the fifth intermediate in the aqueous cleavage of the Si-N bond of Si(NH2)2F-NHSiH3 (a cluster model of silicon nitride) by H3PO4 with H3O⁺, 3 further explicit waters, etchant at 1 mol/L, its parts already together, associative path; at this point: adduct by ωB97M-V/SMD//B3LYP-D4 => Si-N Wiberg bond order (bond to the leaving group) 0.47, intrinsic atomic orbital charge on the central Si 1.82 e, intrinsic atomic orbital charge on the leaving N -0.93 e